DFT results

Calculations on a Ga atom (neighbours O at 1.80, 1.86 and 1.89 Å; H at 1.63 Å; nearest metal Ga at 2.83 Å; 1.63 Å from the defect) at an O vacancy holding two H (charge 0; as two H on metals; the missing O was bonded to 1 In and 2 Ga; nearest metals Ga at 1.9 Å, Ga at 2.0 Å, In at 2.2 Å, In at 3.2 Å and Ga at 3.2 Å) in amorphous oxide of In and Ga in the atomic ratio 1:1 with r2SCAN (remark: not checked against measurements; a learned potential made the glass; with the core hole its sign may differ) yield a Ga 1s BE shift (initial state only) vs. mean Ga BE of the defect-free film of 0.11 eV and a change in the atom's initial-state Ga 1s binding energy on introducing the defect of 0.08 eV. With r2SCAN, we obtain for a Ga atom (bonded to 5 O; to 4 O without the defect; 2.64 Å from the defect) at interstitial H (charge -1; as a hydroxyl; nearest metals In at 2.4 Å, Zn at 2.5 Å, Ga at 2.6 Å, Zn at 2.9 Å and In at 3.0 Å) in InGaZnO4 (amorphous) (remark: not checked against measurements; a learned potential made the glass; the structure isn't a minimum in HSE06; it may ionize in a larger cell; metals trap two of the electrons, and in HSE06 such forms are almost never as stable as charge +1; without the cell's charged background, about 0.2 eV higher per unit of positive charge; with the core hole its sign may differ) a Ga 1s BE shift (initial state only) vs. mean Ga BE of the defect-free film of -0.04 eV and a change in the atom's initial-state Ga 1s binding energy on introducing the defect of 0.10 eV. With r2SCAN, we obtain for a Ga atom (bonded to 5 O; to 4 O without the defect; 3.97 Å from the defect) at an O vacancy holding one H (charge -1; as H on metal; the missing O was bonded to 3 Ga; nearest metals Ga at 1.1 Å, Ga at 1.6 Å, Ga at 2.5 Å, Ga at 3.1 Å and Ga at 3.4 Å) in Ga2O3 (amorphous) (remark: not checked against measurements; a learned potential made the glass; metals trap two of the electrons, and in HSE06 such forms are almost never as stable as charge +1; without the cell's charged background, about 0.2 eV higher per unit of positive charge; with the core hole its sign may differ) a Ga 1s BE shift (initial state only) vs. mean Ga BE of the defect-free film of -0.18 eV and a change in the atom's initial-state Ga 1s binding energy on introducing the defect of -0.12 eV. With r2SCAN, we obtain for a Ga atom (bonded to 4 O; 3.72 Å from the defect) at interstitial H (charge -1; as a hydroxyl; nearest metals Ga at 2.4 Å, Zn at 2.6 Å, In at 2.9 Å, Zn at 3.0 Å and Zn at 3.0 Å) in amorphous In-Ga-Zn oxide (In:Ga:Zn = 1:3:2) (remark: not checked against measurements; a learned potential made the glass; metals trap two of the electrons, and in HSE06 such forms are almost never as stable as charge +1; includes a lasting rearrangement of the glass; without the cell's charged background, about 0.2 eV higher per unit of positive charge; with the core hole its sign may differ) a Ga 1s BE shift (initial state only) vs. mean Ga BE of the defect-free film of 0.02 eV and a change in the atom's initial-state Ga 1s binding energy on introducing the defect of 0.11 eV.